| Formula | Space group | System | Functional | Remark | Result |
|---|---|---|---|---|---|
| Bi2Se3 | - | nanosheet | revPBE+D3(BJ) | - | conduction band minimum below the vacuum level 4.25 eV |
| rhombohedral B5P3As2 | R3m, No. 160 | uniaxial [0001] strain of -3% | DFT-LDA | - | strain energy E_s 13.92 meV atom⁻¹; uniaxial stress (+ tensile, − compressive) -12.52 GPa |
| monoclinic TiNb2Mo5 | Cm, No. 8 | - | DFT (PBE) | - | heat of formation -0.10 eV atom⁻¹ |
| hexagonal NbN | P63mc, No. 186 | - | DFT (PBEsol) | - | N(E) within ~0.2 eV of E_F 0.291 states/eV per atom; mean Fermi velocity ⟨v_F⟩ 3.251 10⁵ m/s; relative energy (rocksalt phase = 0) 288.8 meV atom⁻¹ |
| low cristobalite (SiO2) | - | uniaxial [110] strain of +2% | non-SCC DFTB (tight binding) | - | strain energy E_s 1.069 meV atom⁻¹; uniaxial stress (+ tensile, − compressive) 1.285 GPa |
| monoclinic ordered ScTa0.5Nb0.5O4 | P2, No. 3 | - | GW (G0W0 from PBE) | - | calculated band-gap energy 5.42 eV |
| hexagonal ThSi | P63/mmc, No. 194 | under uniaxial strain of +3% in the [0001] direction, other dimensions fixed | PET-OMat-S (machine-learned potential) | - | strain energy E_s 16.60 meV atom⁻¹; uniaxial stress (+ tensile, − compressive) 5.085 GPa |
| rhombohedral B2CS | R3m, No. 160 | pressurized to 3 GPa | DFT-LDA | - | calculated minimum direct energy gap 2.851 eV |
| tetragonal Sr2TiSnO6 | I4/m, No. 87 | pressurized to 6 GPa | SevenNet-0 (machine-learned potential) | - | mean atomic volume 12.5 A^3/atom |
| cotunnite-type CaH2 | Pnma, No. 62 | -2.4% (010) biaxial strain, out-of-plane dimension fixed | HSE06@PBE | - | calculated minimum direct energy gap 5.067 eV |
| cubic PbZrO3 | - | - | revTPSS | doubtful | hole conductivity effective mass (directional harmonic mean) 1.559 m_e |
| orthorhombic TiMo | Cmmm, No. 65 | uniaxial [001] strain of +3% | DFT (PBE) | - | mean atomic volume 16.1 A^3/atom |